Computed values

[HSE06 ΔSCF on r²SCAN+rVV10 geometries] hydroxylated β-Ga2O3(010), with 5.8 terminal OH and 5.8 bridging OH per nm², surface Ga atom (bonded to 5 O, and to Br of the adsorbate; 1.7 Å below the adsorbate-free surface's top heavy atom) beside reacted HBr (split into Br (on Ga) and H (on O)), coverage 0.73 per nm² (remark: its lab check passed, but had no case like this; other products may be lower): Ga 2p3/2 chemical shift referenced to the substrate's own Ga 2p3/2 line = 0.00 eV
[LAK on r²SCAN geometries] non-crystalline In-Ga oxide of metal composition In:Ga = 1:5, Ga atom (bonded to 4 O; 3.34 Å from the defect) at interstitial H (charge -1; as a hydroxyl; nearest metals Ga at 2.3 Å, Ga at 2.5 Å, Ga at 2.6 Å, Ga at 2.7 Å and Ga at 2.7 Å) (remark: such values missed their lab check; a learned potential made the glass; metals trap two of the electrons, and in HSE06 such forms are almost never as stable as charge +1; includes a lasting rearrangement of the glass): ⁷¹Ga quadrupolar coupling constant C_Q = 16.8 MHz
[r2SCAN] V_O–H pair near the Al₂O₃/Al₀.₂₅Ga₀.₇₅N(0001) heterointerface, a-Al₂O₃/Al₀.₂₅Ga₀.₇₅N(0001) Ga-face, interface 1, 0.8 Å into the a-Al₂O₃ (remark: one site in one model; a nearby site is lower; a lower state of another sort isn't counted; a lower structure may be missing; the passivant doesn't stay bonded at the defect; not checked against measurements): binding energy with respect to atomic H (positive = exothermic binding), q = +2 → +2 = 1.72 eV, binding energy (BE) relative to gas-phase atomic H (E_F − E_VBM = 0 in Al₀.₂₅Ga₀.₇₅N, positive means bound) = 3.12 eV
[r2SCAN] amorphous 1:3:2 indium-gallium-zinc oxide, O atom (bonded to 2 Ga and 1 Zn; 2.78 Å from the defect) at an O vacancy with one H 3.6 Å away (charge -1; as H on metal; the missing O was bonded to 1 Ga and 3 Zn; the metals nearest to the vacant site are Zn at 1.2 Å, Ga at 1.6 Å, Zn at 2.4 Å, Ga at 3.0 Å and Ga at 3.5 Å) (remark: such values missed their lab check; a learned potential made the glass; metals trap two of the electrons, and in HSE06 such forms are almost never as stable as charge +1): ¹⁷O quadrupolar coupling constant C_Q = 4.96 MHz, quadrupolar asymmetry parameter η_Q = 0.73
[TASK] Si vacancy near the interface of SiO₂ on the (112̄0) face of 4H-SiC, 3-C, 1-O bonded site in 4H-SiC, 0.7 Å from interface 1 (remark: one site in one model; the defect moves or rebonds away from this site; includes a wider rearrangement of the stack; its rebonding leaves an atom further out short of a bond; the same calculation in HSE06 missed its lab check): E_t − E_v (+1/-1), 4H-SiC = 2.91 eV, E_t − E_v (-1/-3), 4H-SiC = 2.38 eV
[rev-vdW-DF2] C₂H₅/RuAl(110) with mixed Al/Ru termination: shortest C-Ru distance (adsorbate C, surface Ru) = 2.22 Å, shortest C-Al distance (adsorbate C, surface Al) = 2.40 Å, shortest H-Ru distance (adsorbate H, surface Ru) = 1.84 Å, longest C-H bond length in the adsorbate = 1.20 Å, C–C bond length in the adsorbate = 1.50 Å
[r²SCAN-D4//ωB97X-D3(BJ)] gas-phase DEA of InCl₂(hmds) releasing the bis(trimethylsilyl)amide anion and neutral InCl₂, hmds: bis(trimethylsilyl)amido (remark: not checked against measurements): minimum energy thermochemically required for the reaction at 0 K = 0.62 eV
[r²SCAN on HSE06 geometries] tetragonal rutile SnO₂, Al–Al complex (Al(Sn)–Al(Sn)), charge 0, spin 1, about C1 symmetry, nucleus: Al with 6 O at 1.87 to 2.17 Å, part of the defect, 2.17 Å from the atom with the most spin: quadrupole coupling constant C_Q(²⁷Al) = -3.46 MHz, spin density integrated over the atom's Voronoi cell = -0.008 electrons
[binary-encounter-Bethe (BEB) theory on G0W0 levels//ωB97X-D3(BJ)] gaseous PHBr2, name: dibromophosphine (remark: not checked against measurements): electron energy at the ionization cross section maximum = 60 eV
[r²SCAN with HSE06 band edges] ordered Mg₀.₁₂₅Zn₀.₈₇₅Se [F4̄3m], Cr incorporated on the Mg sublattice (Cr(Mg)), chemically ordered alloy (remark: such peaks were too low in GaN; this method missed its lab check on levels): emission peak energy for radiative electron capture in charge state +1 = 1.29 eV
[a mean-field microkinetic model on rev-vdW-DF2 (worse than guessing on published processes)] thermal ALD of Ni on Ni(111) from Ni(acac)2, then O2, then NH3, doses: 10 Pa for 2 s then 100 Pa for 10 s then 100 Pa for 10 s, with 5 s purges, acac: acetylacetonate (remark: this model missed its lab check; may miss an oxide, with no Hubbard U; the model has no sink for the precursor's carbon, so any that stays limits growth; saturation is unsure, as dense layers rebuild the surface; self-limited growth): net Ni loading per cycle at T = 200 °C = 1.3 atoms/nm², net Ni loading per cycle at T = 300 °C = 1.8 atoms/nm², net Ni loading per cycle at T = 400 °C = 2.4 atoms/nm²
[transition-state theory on HSE06-D3(BJ)//r²SCAN+rVV10] (101) face of α-cristobalite (SiO₂) bearing 4.9 single silanols (≡Si–OH) per square nanometre, reaction O-InMe2* + N2O → O-InMe(OMe)* + N2 (oxidant's insertion; following O-H* + InMe3 → O-InMe2* + CH4; the grafted In is bonded to one O and one OH of the surface), simulation cell of area 1.63 nm² (remark: not checked against measurements): common logarithm of the reaction rate in s⁻¹ per open site under 1 Torr of reactant gas at 100 °C = -24.7, common logarithm of the reaction rate in s⁻¹ per open site under 1 Torr of reactant gas at 200 °C = -18.8, common logarithm of the reaction rate in s⁻¹ per open site under 1 Torr of reactant gas at 300 °C = -15.0, common logarithm of the reaction rate in s⁻¹ per open site under 1 Torr of reactant gas at 400 °C = -12.2, base-10 logarithm of the forward reaction rate constant (s⁻¹) from the adsorbed complex at 100 °C = -18.5, base-10 logarithm of the forward reaction rate constant (s⁻¹) from the adsorbed complex at 200 °C = -12.1
[PBEsol on r²SCAN+rVV10 geometries] a shorted capacitor of polar (Pca21) Hf0.5Zr0.5O2 (001) between N-ended TiN(111) electrodes, 8 cation planes thick, ordered alloy, rock-salt TiN strained to fit the film, abrupt single-domain model, polarization counted from cubic fluorite, with 1/2 O added and 1/2 H added for each outermost cation at its top interface, polarized away from the top interface (remark: the same calculation in HSE06 missed its lab check; an electrode reconstructed): φ_Bn at the interface where P points from the electrode into the film = 2.93 eV, electron barrier height for polarization directed toward the interface = 3.96 eV, Φ_p (P pointing away from the interface) = 1.16 eV, depth of the valence-band maximum below the electrode Fermi level (P toward the interface) = 0.14 eV
[transition-state theory with Eckart tunneling on ωB97M-V//ωB97X-D3(BJ)] gas-phase ligand exchange MoO2(acac)2 + BCl3 → MoO2(acac)Cl + BCl2OC(CH3)(CHC(CH3)(O)), acac: acetylacetonate (remark: not checked against measurements; part of the path wasn't followed, so the barrier may be higher): base-10 logarithm of the limiting high-pressure rate constant k_∞ in cm³ molecule⁻¹ s⁻¹ at 100 °C = -18.8, base-10 logarithm of the limiting high-pressure rate constant k_∞ in cm³ molecule⁻¹ s⁻¹ at 200 °C = -18.1, base-10 logarithm of the limiting high-pressure rate constant k_∞ in cm³ molecule⁻¹ s⁻¹ at 300 °C = -17.7, base-10 logarithm of the limiting high-pressure rate constant k_∞ in cm³ molecule⁻¹ s⁻¹ at 400 °C = -17.3
[r²SCAN+rVV10 on rev-vdW-DF2 geometries] bare La₂O₃(0001) in its hexagonal polymorph, ordered monolayer of the sulfonic acid C18H38O3S (R-SO3H → RSO3* + H*, R = octadecyl, H* on a surface anion) (remark: this kind of calculation missed its lab check; at one density or more, includes a rearrangement of the surface): surface coverage that minimizes the energy per molecule (out of 2.99, 3.74 and 4.99) = 2.99 molecules/nm²
[r2SCAN] O diffusion along the coincidence interface of Ru(0001) with N-terminated TiN(111), matched at 16:13 surface cells, rotated by 13.9°, TiN strained by 0.3% and 0.3% (remark: this method missed its lab check; an idealized interface; some host atoms leave their sites in the lowest form): ΔE_seg (reference: most stable solute site in bulk Ru, negative = segregation favored) = -2.00 eV